Calculated properties

Formula  Symmetry  System  Theory  Remark  Result
Nb3V  Fm-3m  -  r²SCAN  -  antiferromagnetic ordering temperature 297 K; magnetic transition temperature from mean-field theory (MFT) 355 K; Curie–Weiss θ 1.2 K; magnon bandwidth 133 meV; max. magnon speed 69 km s⁻¹
tetragonal AlGaAs<sub>2</sub> (001) [zincblende (100)] grown on tetragonal ZnSnAs<sub>2</sub> (100), fit 4  -  -  r²SCAN+rVV10  not checked against measurements  barrier height for holes going from AlGaAs<sub>2</sub> to ZnSnAs<sub>2</sub> -0.41 eV; barrier height for electrons going from ZnSnAs<sub>2</sub> to AlGaAs<sub>2</sub> 0.69 eV
monoclinic CoP<sub>2</sub>O<sub>7</sub>  P2<sub>1</sub>  -  r²SCAN+U  -  bulk modulus B<sub>0</sub> 82 GPa
Ca4PtGe3  Pmm2  -  r²SCAN  -  EFG V<sub>zz</sub> (Pt) 13.0 ×10²¹ V/m²; electric field gradient asymmetry η at the platinum nucleus 0.63
tetragonal ZnCrIrO<sub>6</sub>  P4<sub>2</sub>nm  Mössbauer hyperfine parameters of 193Ir  r²SCAN  -  Ir Mössbauer ΔE<sub>Q</sub> -2.85 mm/s; EFG V<sub>zz</sub> (Ir) -18.4 ×10²¹ V/m²; electric field gradient asymmetry η at the iridium nucleus 0.10
tetragonal ZrGeO<sub>4</sub> (zirconium germanate)  I4<sub>1</sub>/a  Al on the Ge site, in the growth that favours it most  r²SCAN with HSE06 band edges  -  formation energy at the VBM for charge state 0 1.95 eV; formation energy at the VBM for charge state -1 2.99 eV
tetragonal Y<sub>2</sub>NbMnSi<sub>2</sub>  P-4m2  -  r²SCAN + SOC  -  magnetocrystalline anisotropy energy per unit volume 0.23 MJ/m³; magnetic anisotropy energy (MAE) 0.17 meV per magnetic atom; μ₀H_a 1.8 T; hardness parameter κ 1.66; upper limit of the energy product 21 kJ/m³
orthorhombic ZrTiC  Pmmn  -  r²SCAN  -  Drude plasma frequency 2.94 eV; rms band velocity at the Fermi level 3.61 ×10⁵ m/s; electrical resistivity times electron MFP 21.7 ×10⁻¹⁶ Ω m²; minimum plasma frequency 1.78 eV; ħω_p (max) 3.65 eV; ρλ along the most favorable axis 15.1 ×10⁻¹⁶ Ω m²
rhombohedral AuCrTe<sub>2</sub>  R-3m  Mössbauer hyperfine parameters of 197Au  r²SCAN+rVV10  -  Au Mössbauer ΔE<sub>Q</sub> -4.51 mm/s; EFG V<sub>zz</sub> (Au) -42.5 ×10²¹ V/m²; electric field gradient asymmetry η at the gold nucleus 0.00
monoclinic Ca(SCN)<sub>2</sub> (calcium thiocyanate)  C2/c  at 300 K  r²SCAN  -  phonon frequency at which cumulative κ<sub>lat</sub> reaches 50% of the total 60 1/cm
rhombohedral Y<sub>2</sub>ScNi<sub>9</sub>  R-3m  -  r²SCAN + SOC  -  magnetocrystalline anisotropy energy per unit volume -0.30 MJ/m³; magnetic anisotropy energy (MAE) -0.039 meV per magnetic atom
zinc silicate phase II  -  Si self-interstitial  r²SCAN with HSE06 band edges  -  number of unpaired electrons (q = +4) 0.00; number of unpaired electrons (q = +3) 1; number of unpaired electrons (q = +2) 0.00; number of unpaired electrons (q = 0) 0.00